trigonal Al9 Ga12 Ge2 P19 [P3, #143], two solute atoms far from each other
functional: PET-OMat-S (machine-learned potential)
energy of the pair relative to the two isolated defects: 0.156 eV

triclinic Ge14 Sb2 Se19 [P1, #1], middle dopant–dopant configuration
functional: HISS
remark: doubtful: it includes the strain energy of another functional's geometry
energy of the pair relative to the two isolated defects: 0.442 eV

monoclinic Sc7 Si16 W1 [C2, #5], middle dopant–dopant configuration
functional: BEEF-vdW
remark: doubtful: it includes the strain energy of another functional's geometry
energy of the pair relative to the two isolated defects: 0.190 eV

triclinic Al5 B20 C2 N23 [P1, #1], small pair separation
functional: PBEsol
remark: doubtful: the cell isn't fully relaxed
energy of the pair relative to the two isolated defects: -2.309 eV

orthorhombic Ca10 Hg5 In1 [Cmme, #67], two solute atoms far from each other
functional: LDA
remark: doubtful: it includes the strain energy of another functional's geometry
energy of the pair relative to the two isolated defects: -0.013 eV

monoclinic Pd25 Ta9 Zn2 [C2, #5], two solute atoms far from each other
functional: HSE06
remark: doubtful: it includes the strain energy of another functional's geometry
energy of the pair relative to the two isolated defects: 0.465 eV

monoclinic Al2 Ba6 Cu3 Ga19 [C2, #5], middle dopant–dopant configuration
functional: HSE12s
remark: doubtful: it includes the strain energy of another functional's geometry
energy of the pair relative to the two isolated defects: 0.006 eV

monoclinic Be1 C16 Mg7 [Cm, #8], small pair separation
functional: SCAN
remark: doubtful: it includes the strain energy of another functional's geometry
energy of the pair relative to the two isolated defects: -0.513 eV

triclinic Ge2 Na2 O6 S1 Zr1 [P-1, #2], middle dopant–dopant configuration
functional: rev-vdW-DF2
remark: doubtful: it includes the strain energy of another functional's geometry
energy of the pair relative to the two isolated defects: -0.621 eV

triclinic Al5 B1 Ga1 Ge1 N8 [P1, #1], small pair separation
functional: r2SCAN
remark: doubtful
energy of the pair relative to the two isolated defects: -1.027 eV

triclinic Au5 Ba2 Br10 Rb13 [P1, #1], small pair separation
functional: PET-OMat-S (machine-learned potential)
energy of the pair relative to the two isolated defects: 0.739 eV

monoclinic Bi8 Hf1 In7 [C2, #5], small pair separation
functional: PBEsol
remark: doubtful
energy of the pair relative to the two isolated defects: -0.272 eV